Simulation summary

Compound & System & Method & Remark & Result \\
\hline
initially unpassivated RuAl(110) with chlorine adsorbed to an areal density of 12.0 atoms/nm² & periodic surface cell, 1.00 nm² in area & r2SCAN+rVV10 & a rebuilt layer, which a real surface needn't reach; from a provisional projection; r2SCAN+rVV10's magnetism here may be an artefact & mean ICOHP of the intact Al–Ru back bonds before modification, for surface Al bonded to 1 Cl of the added atoms -1.88 eV; final-state average ICOHP of the unbroken back bonds to Ru of surface Al atoms having 1 added Cl neighbours -1.78 eV \\
initially bare Ru(0001), after adsorbing 1.3 Br per nm² & 0.76 nm² cell & r2SCAN+rVV10 & from a provisional projection & avg. ICOHP (Ru–Ru back bonds, intact), before modification, surface Ru binding 1 added Br -1.57 eV; mean ICOHP of the intact Ru–Ru back bonds after modification, for surface Ru bonded to 1 added Br -1.49 eV \\